Computed values

formula & system & theory & remark & result \\
\hline
amorphous In-Ga-O with In:Ga = 1:1 & O atom (bonded to 2 In and 2 Ga; 3.05 Å from the defect) at interstitial H (charge -1; as H on metal; nearest metals Ga at 1.8 Å, In at 2.1 Å, In at 2.3 Å, In at 3.0 Å and Ga at 3.3 Å) & r2SCAN & such values missed their lab check; a learned potential made the glass; usually not the lowest form at this charge & ¹⁷O quadrupole coupling C_Q (eQV_zz/h) -2.75 MHz; asymmetry η$_Q$ of the quadrupole coupling tensor 0.83 \\
amorphous In-Zn-O with In:Zn = 1:1 & O atom (neighbours Zn at 1.90 Å (which has 4 O), Zn at 1.97 Å (4 O), Zn at 2.01 Å (4 O), In at 2.07 Å (5 O); 2.3 Å from the defect) at an O vacancy (charge +2; the missing O was bonded to 2 In and 2 Zn; nearest metals In at 2.2 Å, Zn at 2.3 Å, Zn at 2.5 Å, In at 2.7 Å and Zn at 2.9 Å) & HSE06 on r²SCAN geometries & such values missed their lab check; a learned potential made the glass; includes a lasting rearrangement of the glass; the sign means little, as η is near 1 & ¹⁷O quadrupole coupling C_Q (eQV_zz/h) 1.50 MHz; asymmetry η$_Q$ of the quadrupole coupling tensor 0.76 \\
amorphous phase of InGaZnO$_4$ (270 K/ps quench) & O atom (bonded to 2 In and 1 Ga; 3.90 Å from the defect) at an O vacancy with one H 4.0 Å away (charge +1; as H on metal; the missing O was bonded to 1 In and 2 Zn; the metals nearest to the vacant site are Zn at 1.8 Å, In at 2.2 Å, Zn at 2.3 Å, In at 2.8 Å and Ga at 3.1 Å) & r2SCAN & such values missed their lab check; a learned potential made the glass; includes a lasting rearrangement of the glass & ¹⁷O quadrupole coupling C_Q (eQV_zz/h) 3.83 MHz; asymmetry η$_Q$ of the quadrupole coupling tensor 0.31 \\
amorphous In-Ga-Zn oxide (In:Ga:Zn = 3:1:1) & O atom (bonded to 2 In, 1 Ga and 2 Zn; 3.61 Å from the defect) at interstitial H (charge +1; as a hydroxyl; nearest metals In at 2.4 Å, Zn at 2.5 Å, Zn at 2.6 Å, In at 2.6 Å and In at 2.6 Å) & LAK on r²SCAN geometries & such values missed their lab check; a learned potential made the glass & ¹⁷O quadrupole coupling C_Q (eQV_zz/h) -1.61 MHz \\
amorphous Ga-Zn oxide (Ga:Zn = 5:1) & O atom (bonded to 3 Ga at 1.88 to 1.89 Å) (the lower in coupling of 2 such), defect-free, quenched sample 6 & LAK on r²SCAN geometries & such values missed their lab check; a learned potential made the glass & ¹⁷O quadrupole coupling C_Q (eQV_zz/h) 5.36 MHz \\
amorphous form of In$_2$O$_3$ & O atom (bonded to 4 In at 2.15 to 2.34 Å), quenched, defect-free, sample ID 5 & r²SCAN with semicore states & such values missed their lab check; a learned potential made the glass & ¹⁷O quadrupole coupling C_Q (eQV_zz/h) -3.19 MHz \\
amorphous oxide with a metal composition of In:Ga:Zn = 10:1:1 & O atom (bonded to 3 In at 2.07 to 2.15 Å), quenched, defect-free, sample ID 5 & r²SCAN with semicore states & such values missed their lab check; a learned potential made the glass & ¹⁷O quadrupole coupling C_Q (eQV_zz/h) 5.00 MHz \\
amorphous In-Ga-O with In:Ga = 3:1 & O atom (bonded to 4 In; 3.16 Å from the defect) at an O vacancy holding one H (charge -1; as H on metal; the missing O was bonded to 4 In; nearest metals In at 2.0 Å, In at 2.3 Å, In at 2.3 Å, In at 2.3 Å and In at 3.6 Å) & HSE06 on r²SCAN geometries & such values missed their lab check; a learned potential made the glass; it may ionize in a larger cell; metals trap two of the electrons, and in HSE06 such forms are almost never as stable as charge +1 & ¹⁷O quadrupole coupling C_Q (eQV_zz/h) -3.67 MHz \\